Calculated properties

compound & space group & theory & result \\
\hline
Sr$_{2}$Pt$_{4}$P$_{3}$ & I$\bar{4}$m2, #119 & DFT (r2SCAN) & bulk modulus 128 GPa \\
Rb$_{2}$SrU$_{2}$S$_{7}$ & I4/mmm, #139 & r²SCAN+rVV10 & sizes of spin moments (with spin-orbit coupling, U) 1.05 μB \\